First-principles data

* RbCsGeCl3Br [Amm2]: PBEsol (remark: doubtful) mean electron effective mass 0.23 m_e
* AlNaSe2 [I-42d]: HSE06 mean electron effective mass 0.23 m_e
* GeSb2Se4 [Cm]: rev-vdW-DF2 (remark: doubtful: the gap is so narrow that the bands may be inverted) mean electron effective mass 0.16 m_e